Crystal & Space group & Case & Method & Remark & Result \\
\hline
Be₂GeSiN₄ & I4̄, no. 82 & - & hybrid DFT (HSE06) & - & energy of formation -0.99 eV per atom \\
ZnSiAs₂ & P4̄2c, no. 112 & - & G₀W₀@r2SCAN (with r2SCAN's spin-orbit coupling added) & - & theoretical least direct gap by G0W0 with spin-orbit coupling 1.42 eV; theoretical excess of the least direct gap over the band gap by G0W0 with spin-orbit coupling 0.38 eV \\
CsAu2Cd2 & I4/mmm & - & DFT (r2SCAN) & - & width of the hyperbolic range of photon energy 0.00 eV; chroma C* 5; lightness L* 80; redness a* -5; yellowness b* 0.0; least plasma energy over polarisations 4.56 eV \\
ZnGeTeO₆ & P4₂nm, no. 102 & temperature: 300 & DFT (r2SCAN) & - & lattice thermal conductivity in its best direction at 300 K by the Boltzmann equation in r2SCAN 16.48 W/(m K); mean lattice thermal conductivity with one isotope of each element at 300 K by the Boltzmann equation in r2SCAN 15.99 W/(m K); share of the heat-carrying phonons' scattering that is by four-phonon collisions at 300 K by the Boltzmann equation in r2SCAN 5.0 %; free path beyond which half of the heat is carried at 300 K by the Boltzmann equation in r2SCAN 72.8 nm; lattice thermal conductivity along a at 300 K by the Boltzmann equation in r2SCAN 15.04 W/(m K); lattice thermal conductivity along b at 300 K by the Boltzmann equation in r2SCAN 15.04 W/(m K) \\
WMnO₄ & P2/c, no. 13 & gap: HSE06, wavelength: 193, period: 100, width: 30, height: 125 & r2SCAN+U with the gap of HSE06, with independent particles & - & film's refractive index n at 193 nm 2.28; film's extinction coefficient k at 193 nm 1.17 \\
Sr2Ir3Sb & R-3m & - & DFT (r2SCAN) & - & net moment 0.00 μB per atom \\
Zn₄H₂SCl₄ & Cmc2₁, no. 36 & - & DFT (r2SCAN) & - & shear modulus 11 GPa; Young's modulus 29 GPa \\
LuCuZnAsP & P3m1 & (0001) surface & DFT (r2SCAN) & may be polar & surface energy 0.74 J/m² \\
Al₂Si₂O₇ & Fdd2, no. 43 & - & DFT (r2SCAN) & - & lattice thermal conductivity along a at 300 K by the Boltzmann equation in r2SCAN 18.30 W/(m K); lattice thermal conductivity along b at 300 K by the Boltzmann equation in r2SCAN 20.71 W/(m K); lattice thermal conductivity along c at 300 K by the Boltzmann equation in r2SCAN 26.20 W/(m K); free path beyond which half of the heat is carried at 300 K by the Boltzmann equation in r2SCAN 147.2 nm; mean lattice thermal conductivity with one isotope of each element at 300 K by the Boltzmann equation in r2SCAN 21.78 W/(m K); share of the heat-carrying phonons' scattering that is by four-phonon collisions at 300 K by the Boltzmann equation in r2SCAN 5.3 % \\
SnCoW & F4̄3m, no. 216 & - & DFT (r2SCAN) & - & spin polarisation of the current, negative for the minority spin 93 %; lowest plasma frequency of any direction 2.91 eV; highest plasma frequency of any direction 2.91 eV; resistivity times mean free path 13.0 10⁻¹⁶ Ω m²; resistivity times mean free path, along the best axis 13.0 10⁻¹⁶ Ω m²; resistivity times mean free path, along the worst axis 13.0 10⁻¹⁶ Ω m² \\
KSbSe₂ & C2/c, no. 15 & temperature: 600, bands: hse06, doping: 21 & Boltzmann transport at a constant relaxation time (r2SCAN's bands fitted to HSE06's, with spin-orbit coupling) & - & Seebeck coefficient with 10²¹ holes per cm³ at 600 K from the bands alone 115 μV/K; conductivity mass with 10²¹ holes per cm³ at 600 K 2.10 mₑ; complexity factor with 10²¹ holes per cm³ at 600 K 1.0; peak power factor with holes at 600 K for 10 fs 17.7 μW/(cm K²); peak power factor with holes at 600 K for 10 fs along the best axis 44.0 μW/(cm K²); ratio of the best axis's peak power factor with holes at 600 K to the worst axis's at that doping 9.7 \\
Sc₂Nd₃Ge₃ & P6₃/mcm, no. 193 & - & DFT-PBEsol & - & volume 23.9 Å³ per atom \\
HgBe₂P₂ & P3̄m1, no. 164 & (011̄2) surface plane & r2SCAN+rVV10 & perhaps lowered by a distortion & surface energy 0.60 J/m² \\
V₂CuO₆ & P1̄, no. 2 & - & r2SCAN+U & - & energy of formation -1.99 eV per atom \\
NbTi₂FeO₈ & C2/m, no. 12 & - & a learned potential, harmonic, on a structure that the potential relaxed and DFT didn't & - & lowest optical phonon at Γ (negative if imaginary) by a learned potential -185 cm⁻¹; highest phonon at Γ without the LO shift by a learned potential 847 cm⁻¹; lowest phonon among the waves that double the cell (negative if imaginary) by a learned potential -179 cm⁻¹; most imaginary phonon (negative, or 0 if there is none) by a learned potential -185 cm⁻¹; top of the phonon spectrum by a learned potential 868 cm⁻¹ \\
AlGaMgO₄ & Imma, no. 74 & - & DFT (r2SCAN) & - & density 4.55 g/cm³; energy above competing phases 18 meV/atom; cohesive energy 5.61 eV/atom \\